Calculated properties

bixbyite In2O3, defect pair of a Ti atom occupying an In lattice site and interstitial O, charge 0, spin 1/2, on the In site with 6 O at a mean 2.19 Å, about C1 symmetry, nucleus: In with 6 O at 2.13 to 2.25 Å, 3.03 Å from the atom with the most spin
functional: r2SCAN on HSE06 geometries
remark: this charge is never the stable one; the isotropic part lacks core polarization
¹¹⁵In isotropic hyperfine constant: -48.6 MHz
axial hyperfine parameter b for indium-115 (with A∥ = a + 2b): -1.50 MHz

monoclinic InGaZnO4 in P2/m, S atom occupying an O lattice site, Ga and Zn ordered in rows, charge +3, spin 1/2, on the O site with 3 In and 1 Zn at a mean 2.12 Å, about C1 symmetry, nucleus: In with 6 O at 2.14 to 2.23 Å, 4.22 Å from the atom with the most spin
functional: PBEsol on HSE06 geometries
remark: this charge is never the stable one; the isotropic part lacks core polarization
¹¹⁵In isotropic hyperfine constant: 49.8 MHz
axial hyperfine parameter b for indium-115 (with A∥ = a + 2b): 7.86 MHz

diamond cubic Si in Fd-3m, Ga on Si's site next to In on Si's site, charge -1, spin 1/2, about C3v symmetry, nucleus: In with 3 Si at 2.52 Å and 1 Ga at 2.68 Å, part of the defect, 2.68 Å from the atom with the most spin
functional: r2SCAN on HSE06 geometries
remark: the isotropic part lacks core polarization; in a test radical the isotropic part was over 25% off the all-electron value
¹¹⁵In isotropic hyperfine constant: 39.4 MHz
axial hyperfine parameter b for indium-115 (with A∥ = a + 2b): 128 MHz